Computed values

non-crystalline Y2Si2O7, reaction Si-O + NH3 → Si-NH2 + H-O of one molecule with one Si-O bond, at one 1.61 Å bond between the attacked Si (bonded to 4 O) and the leaving O (bonded to 1 Si and 2 Y, at 88° and 141° to the bond), selected for its low transition state | rev-vdW-DF2 on r2SCAN+rVV10 geometries (remark: barely checked against measurements; a learned potential made the glass; other bonds change too; probably about 0.2 eV too low, to judge by coupled cluster on molecules; the search is unsure in glasses with a metal; the highest of 2 saddles; includes the molecule's move from another atom, where it may react more easily; the attacked bond doesn't fully break) | activation barrier (from the molecule's lowest state beside the bond): 1.05 eV
clean Ta(110) surface, N atom (in H3NSi3; bonded to 3 Si, and to 2 Ta of the surface) of reacted trisilylamine (split into H3NSi3 (on Ta) and 6 × H (on Ta)), adsorbate coverage of 0.81 per nm² | r2SCAN ΔSCF on r2SCAN+rVV10 geometries (remark: not checked against measurements; other products may be lower) | core-level N 1s binding-energy shift (relative to N bonded to 3 Si in gaseous SiH3(NSi2H6), after adding the adsorbate-free surface's work function): -1.14 eV | initial-state part of the N 1s shift (relative to N bonded to 3 Si in gaseous SiH3(NSi2H6), after adding the adsorbate-free surface's work function): 2.15 eV | final-state (screening) part of the N 1s shift (relative to N bonded to 3 Si in gaseous SiH3(NSi2H6), after adding the adsorbate-free surface's work function): -3.29 eV
orthorhombic ordered Mg0.5Zn0.5O [Pmc21], lanthanum substituting for magnesium, alloy with ordered site occupancies | DD-RSH-CAM + a hydrogenic model with r2SCAN's band mass (remark: less sure for a partly filled d or f shell; the host's gap may be too wide; this method missed its lab check) | transition level above valence band (+1/0): 5.65 eV | transition level below conduction band (+1/0): 0.08 eV
wurtzite AlN [P63mc], defect pair of sulfur substituting for nitrogen and silicon substituting for aluminum, lowest formation energy configuration for each q | HSE06 (remark: not checked against measurements) | transition level above valence band (+1/0): 4.29 eV | pressure coefficient of the transition level's height above the valence band (+1/0): 15 meV/GPa | pressure coefficient of the transition level's depth below the conduction band (+1/0): 29 meV/GPa
amorphous In-Zn-O with In:Zn = 1:3, Zn atom (neighbours O at 2.02, 2.04, 2.10, 2.11 and 2.13 Å; nearest metal Zn at 2.82 Å), pristine structure from quench run 5 | LAK ΔSCF on r2SCAN geometries (remark: not checked against measurements; a learned potential made the glass) | core-level Zn 2p binding-energy shift (relative to its element's mean in the defect-free film): 0.04 eV
rock-salt MgO, defect pair of aluminum substituting for magnesium and boron substituting for magnesium, charge +1, spin 1/2, about Cs symmetry, nucleus: Al with 6 O at 1.91 to 2.07 Å, part of the defect, 3.5 Å from the atom with the most spin | PBEsol on HSE06 geometries (remark: the sign means little, as η is near 1) | quadrupole coupling eQVzz/h of ²⁷Al: -2.11 MHz
the reaction Al(C2H5)2I* → Al(C2H5)2* + I* on Al/Cu-terminated η2-CuAl(001) (axes b < c < a) | r2SCAN+rVV10//rev-vdW-DF2 (remark: this method puts whole depositions too far uphill) | reaction energy (each species adsorbed separately): 0.11 eV
hexagonal Pd2Si [P-62m], vacancy-mediated migration of indium, substitutional on the Pd site, paired with V_Pd | r2SCAN (remark: not checked against measurements; activation energies built on it missed their lab check) | migration barrier (within the (001) plane): 1.37 eV | upper bound on the migration barrier (in all three dimensions): 1.81 eV | top of the highest hop in which the guest moves (above the lowest guest-vacancy pair): 1.37 eV
reaction Rh(EtCp)(chd)* → Rh(cyclo[CH2CHCHCHCHCH])(EtCp)* + H* on Rh(211) precovered with 7.9 O per nm², 1.78 nm² cell, chd: 1,3-cyclohexadiene | optB88-vdW//rev-vdW-DF2 (remark: the same calculation in rev-vdW-DF2 missed its lab check on clean surfaces' barriers; the layer rearranges into a higher form than its reference, and a lower one may exist) | energy of the transition state relative to the gas-phase reactant: -0.22 eV | energy of the transition state less that on the clean surface, both relative to the gas: 2.71 eV
bare rutile SnO2(110), F atom (in C5HF6O2; bonded to C; one of 6 alike) of reacted hexafluoroacetylacetone (enol) (split into C5HF6O2 (on Sn) and H (on O)), coverage 0.78 per nm² | r2SCAN ΔSCF on r2SCAN+rVV10 geometries (remark: its lab check passed, but had no case like this; other products may be lower) | core-level F 1s binding energy (from the vacuum level of the adsorbate-free surface, calibrated to one measured line): 693.73 eV
amorphous SiO2 with 4.1 OH per nm², band of the O-H stretch of hydrogen-bonded OH bonded to Si (one mode per cell) at the reacting site before the step O-H* + O-Ru(EtCp)* → (O)2Ru* + EtCpH (earlier: Ru(EtCp)(dmpd) binds at O-H and loses dmpd as Hdmpd; dmpd = 2,4-dimethylpentadienyl), 1.5 nm² cell | PBEsol (remark: not checked against measurements; one small patch, and a learned potential made the glass) | infrared intensity (per cell, field normal to the surface): 34 km/mol
initial complex of In(CH3)2F with Al(CH3)3 on the gas-phase ligand-exchange pathway to In(CH3)3 + Al(CH3)2F, singlet state | ωB97X-D3(BJ) | entropy at 298 K and 1 bar relative to the separated reactants: -184.7 J/(mol K) | In-Al distance (additional bond between the two reactants): 2.68 Å | In-Al Mayer bond order (additional bond between the two reactants): 0.18 | C-Al distance (additional bond between the two reactants): 2.16 Å | C-Al Mayer bond order (additional bond between the two reactants): 0.60 | total Hirshfeld charge on the first reactant's atoms: 0.02 e